Simulation summary

| crystal | symmetry | case | functional | remark | energy of formation [eV] |
|---|---|---|---|---|---|
| tetragonal copper indium diselenide | No. 115 | neutral interstitial O atom (O_{i}), 32-atom cell, from the pure elements | LDA | doubtful: it includes the strain energy of another functional's geometry | -0.7 |
| HfSTe | - | neutral Hf monovacancy (VHf) in a sheet, under +2.4% of biaxial strain in its plane, 36-atom cell, from the pure elements | PET-MAD-S 1.6 (machine-learned potential) | - | 5.4 |
| β-Li3N | P63/mmc | neutral H interstitial, 24-atom cell, Li-rich | MACE-MPA-0 (machine-learned potential) | - | 0.3 |
| monoclinic NbSi8TaTi2 | No. 8 | neutral Si monovacancy (VSi) (site 2 of 6), 24-atom cell, from the pure elements | LDA | doubtful: it includes the strain energy of another functional's geometry | 0.2 |
| hexagonal CuSbSr | No. 194 | neutral Cu monovacancy (VCu), 24-atom cell, from the pure elements | LDA | doubtful: it includes the strain energy of another functional's geometry | 0.2 |
| Zn3SeTe2 | P3m1 | neutral O interstitial, 36-atom cell, from the pure elements | PBEsol | - | -0.4 |
| hexagonal B4MoNb | No. 191 | neutral Mo monovacancy (VMo), 24-atom cell, from the pure elements | LDA | doubtful: it includes the strain energy of another functional's geometry | 0.4 |
| tetragonal AlGaN2 | No. 123 | neutral Ga monovacancy (VGa), under +0.8% of biaxial strain in the (001) plane, 32-atom cell, from the pure elements | PBEsol | - | 4.6 |
| monoclinic Al5Ni3 | No. 12 | neutral Al monovacancy (VAl) (next to 6 Al and 6 Ni), 32-atom cell, Al-rich | LDA | doubtful: it includes the strain energy of another functional's geometry | 1.0 |
| triclinic C2Hf3N2Zr3 | No. 1 | neutral interstitial N (N_{i}), 30-atom cell, from the pure elements | PET-OMat-S (machine-learned potential) | - | -3.3 |
| monoclinic AlN4Sc2Y | No. 3 | neutral Al-on-Y antisite (AlY) (site 2 of 2), 32-atom cell, from the pure elements | PBE | - | 1.8 |
| hexagonal MoNbS4 | No. 187 | neutral S monovacancy (VS) (next to 3 Nb), 24-atom cell, from the pure elements | LDA | doubtful: it includes the strain energy of another functional's geometry | 2.7 |
| pilsenite (Bi4Te3) | - | neutral interstitial N atom (N_{i}), 28-atom cell, Te-rich | LDA | doubtful: it includes the strain energy of another functional's geometry | 2.3 |
| chalcopyrite copper aluminum disulfide | - | neutral Cu-on-Al antisite (CuAl), 32-atom cell, from the pure elements | r²SCAN | - | 2.8 |
| tetragonal Cd2S2SeZn | No. 119 | neutral Cd monovacancy (VCd), 30-atom cell, from the pure elements | PET-OMat-S (machine-learned potential) | - | 3.0 |
| tetragonal Ba2O9SrTi3 | No. 99 | neutral Ti monovacancy (VTi) (site 2 of 3), 30-atom cell, from the pure elements | PBE | doubtful: it includes the strain energy of another functional's geometry | 14.5 |
| trigonal C2SiTi | No. 156 | neutral Ti monovacancy (VTi) (site 3 of 3), 36-atom cell, from the pure elements | PBEsol | - | 7.6 |
| alpha-calcium fluoride | - | neutral Ca monovacancy (VCa), 24-atom cell, F-rich | SevenNet-0 (machine-learned potential) | - | 1.7 |
| tetragonal thorium oxyselenide | No. 129 | neutral O monovacancy (VO), 24-atom cell, from the pure elements | PBEsol | - | 6.1 |
| rhombohedral Cd6SSe5 | No. 146 | neutral Se monovacancy (VSe) (site 2 of 3), 24-atom cell, from the pure elements | r2SCAN+D4 | doubtful: it includes the strain energy of another functional's geometry | 3.2 |
| rhombohedral Li16N8Nb2O | No. 148 | neutral N monovacancy (VN) (site 1 of 2), 27-atom cell, from the pure elements | LAK | doubtful: it includes the strain energy of another functional's geometry | 4.7 |
| trigonal triniobium octachloride | No. 164 | neutral Cl monovacancy (VCl) (site 4 of 4), 44-atom cell, Cl-rich | PBE | doubtful: it includes the strain energy of another functional's geometry | 3.7 |
| α-cristobalite silica | No. 92 | neutral Si monovacancy (VSi), 24-atom cell, O-rich | PBE | doubtful: it includes the strain energy of another functional's geometry | 7.2 |
| 4H-germanium | - | neutral Ge vacancy (VGe) (site 1 of 2), 32-atom cell, from the pure elements | r²SCAN | - | 2.5 |
| tetragonal LaOSbZn | No. 129 | neutral Zn monovacancy (VZn), 32-atom cell, from the pure elements | LDA | doubtful: it includes the strain energy of another functional's geometry | 0.4 |
| hexagonal Mo3N4W | No. 187 | neutral Mo-on-W antisite (MoW), 32-atom cell, from the pure elements | PET-MAD-S 1.6 (machine-learned potential) | - | -0.3 |
| MoAl5 | P6322 | neutral Mo vacancy, 48-atom cell, Al-rich | WC | doubtful: it includes the strain energy of another functional's geometry | 1.6 |
| monoclinic NbO8TaY2 | No. 5 | neutral Nb-on-Y antisite (NbY) (site 1 of 2), 24-atom cell, from the pure elements | SevenNet-0 (machine-learned potential) | - | 5.4 |
| CuAlTi2O6 | R3 | neutral Al vacancy, 40-atom cell, from the pure elements | PET-OMat-S+D3(BJ) (machine-learned potential) | - | 6.5 |
| tetragonal Al2CuRu | No. 123 | neutral interstitial C atom (C_{i}), 32-atom cell, from the pure elements | PBE | - | 2.6 |
| AlB2-type niobium diboride | - | neutral Nb monovacancy (VNb), 24-atom cell, Nb-rich | PBE | doubtful: it includes the strain energy of another functional's geometry | 1.8 |
| tetragonal Bi2ClLaO4 | No. 123 | neutral interstitial Cl (Cl_{i}), 32-atom cell, from the pure elements | PBEsol | - | 2.4 |